DFT results

OH-covered a-SiO2 with 4.1 OH nm⁻², reaction O-H* + O-WCl4* → (O)2WCl3* + HCl (later ligand exchange; following O-H* + WCl5 → O-WCl4* + HCl; the grafted W is bonded to one O and one OH of the surface), A = 1.45 nm² per surface cell by r2SCAN+rVV10 (remark: this method missed its lab check on barriers; a higher saddle may lie on the way; a lower path may exist; one patch of a glass that a learned potential made) → activation barrier 0.68 eV, reverse barrier (from the adsorbed products) 0.03 eV, overall barrier (largest rise from any state to a later one, desorption included) 1.07 eV
(2×1)-reconstructed Si(100) carrying one Cl on every dimer atom, etch step (*Ge)SiCl3 → *GeCl + SiCl2(g) (SiCl2 leaving; once the site has reacted with 2 Cl2; Ge in place of two of the site's Si neighbours), surface area of 1.18 nm² per cell by rev-vdW-DF2//r2SCAN+rVV10 (remark: r2SCAN+rVV10 missed its lab check on barriers; includes the strain of a crowded layer) → activation barrier 1.08 eV, reverse barrier (from the adsorbed products) 0.32 eV, overall barrier (largest rise from any state to a later one, desorption included) 1.08 eV